Calculations on CrRh4 (I4/m, #87) (+0.5% [100] uniaxial strain) with WC yield a net magnetic moment of 0.3 μB/atom.
With TPSS, we obtain for B2 CoHf (Pm-3m, #221) a net magnetic moment of 0.5 μB/atom.
With HSE06 hybrid DFT, we obtain for CrRu2In (R-3m) (remark: not the ground state) a net magnetic moment of 0.1 μB/atom.
With LAK, we obtain for TiNi2Si2 (P4/mbm) (on the lattice of MoNi2Si2) (remark: doubtful) a net magnetic moment of 0.1 μB/atom.
With HISS, we obtain for CeCuAl3 (Fmm2, #42) a net magnetic moment of 0.2 μB/atom.
With r²SCAN+rVV10, we obtain for MnS2 (Pa-3) a net magnetic moment of 0.3 μB/atom.
With AM05+SOC, we obtain for TiCrNiAl (F-43m, #216) a net magnetic moment of 0.4 μB/atom.
With PBEsol+SOC, we obtain for Gd3GaO (Pm-3m, #221) (remark: not the ground state) a net magnetic moment of 4.2 μB/atom.
Calculations on Ta2MnFeRu4 (I4/mmm, #139) with HSE06 hybrid DFT yield a net magnetic moment of 1.1 μB/atom.
Experiment gives unstrained FeCo2Ge (Heusler, Fm-3m) a saturation moment per atom of 1.48 μB. With LAK, we obtain for Heusler FeCo2Ge (Fm-3m) (+2.4% uniaxial strain along [110], other dimensions held) a net magnetic moment of 1.5 μB/atom.
With GGA-PBEsol, we obtain for CoPt5Ni2 (I4/mmm, #139) a net magnetic moment of 0.6 μB/atom.
Calculations on Ti2Cu3Ga (P4/mmm, #123) (using the Ti2Ru3Ga cell parameters) with rVV10 yield a net magnetic moment of 0.2 μB/atom.
Calculations on Nb2Mo2Se5Te3 (P3m1, #156) with revTPSS yield a net magnetic moment of 0.0 μB/atom.
Calculations on SrFe2S4 (I4/m, #87) (using the BaFe2S4 cell parameters) with GGA-PBEsol yield a net magnetic moment of 0.0 μB/atom.
With PBEsol+SOC, we obtain for Na2MoBr6 (R-3, #148) a net magnetic moment of 0.2 μB/atom.
With SCAN, we obtain for CsCl-type MnPd (biaxially strained by +1.2% in the (001) plane) (remark: not the ground state) a net magnetic moment of 2.3 μB/atom.
Calculations on L12 Ni3In (+1.2% [001] uniaxial strain) with r²SCAN+rVV10 yield a net magnetic moment of 0.2 μB/atom.
With DFT-LDA, we obtain for CaMn2Si2N (I4/mmm, #139) (remark: not the ground state) a net magnetic moment of 0.4 μB/atom.
Calculations on KTiF2BrCl (I4/mmm, #139) with r²SCAN+SOC yield a net magnetic moment of 0.2 μB/atom.
With BLYP, we obtain for Ti6Ga2C (Fm-3m, #225) a net magnetic moment of 0.0 μB/atom.
With r2SCAN meta-GGA, we obtain for MoVS2Se2 (P3m1) (at 4 GPa) a net magnetic moment of 0.2 μB/atom.
Calculations on Ba2IrNiO6 (Fm-3m, #225) (biaxially strained by +1% in the (001) plane) with DFT-LDA yield a net magnetic moment of 0.4 μB/atom.
With HSE06 hybrid DFT, we obtain for Ni4Au (R-3m, #166) (at 2 GPa) (remark: doubtful: the cell isn't fully relaxed) a net magnetic moment of 0.7 μB/atom.
As measured, unstrained PtNi3 (Cu3Au type (L1_2), ordered, Pm-3m) has a saturation moment per atom of 0.38 μB (annealed, ordered; extrapolated to 0 K). Calculations on Cu3Au-type PtNi3 (biaxially strained by +1% in the (001) plane) with GGA-PBEsol yield a net magnetic moment of 0.6 μB/atom.